Compound; Symmetry; System; Theory; Remark; Result
Ru2TaNbO8; Immm; -; GGA-PBEsol; -; formation energy -2.0 eV per atom
Ba2CoNiO5; P4/mmm, #123; -; GGA-PBE; -; magnetic moment 0.5 μB per atom
Sn2S2SeTe; P3m1; neutral Sn-on-Te antisite, under -0.75% of biaxial strain in the (0001) plane (on the ordered crystal's own axes), 24-atom cell, from the pure elements; MACE-MPA-0 (machine-learned potential); doubtful: it includes the strain energy of another functional's geometry; E_f 0.3 eV
InGaScAlO6; Cm; -; GGA-PBE; -; "mean Al–neighbor distance (4 nearest neighbors) 1.843 Å; mean Sc–neighbor distance (4 nearest neighbors) 2.106 Å"
AlNTi3; Pm-3m, #221; -; GGA-PBE; -; volume 14 Å³/atom
MoS3Se3W2; Cm, #8; 2D form, number of layers: 2; MACE-MPA-0+D3(BJ) (machine-learned potential); -; cleaving energy 0.5 J/m2
P-Cu2S4W; -; 2D form, number of layers: 4; PBE+D3(BJ); -; "average distance from each atom to its closest neighbor 2.261 Å; thickness between the outermost atoms 17.85 Å; mean interlayer d-spacing 5.080 Å"
AlGaP2 (11-20) surface; P3m1, #156; 9.7 Å thick film; MS2; -; electron affinity χ 3.9 eV
AlAs3Ga2 (11-20) surface; P3m1, #156; 4.1 Å thick film; HSE06@PBE; -; ionisation energy 5.8 eV
Hg4MgS5 (11-20) surface; R3m, #160; 4.2 Å thick film; GGA-PBE; -; ionisation energy 5.8 eV
IrCu; P-6m2; (11-20) surface, 8.0 Å film; WC; -; electron work function 4.7 eV
YNbO4; P2/c; (001) surface, 13.1 Å film; revPBE; -; ionisation energy 7.1 eV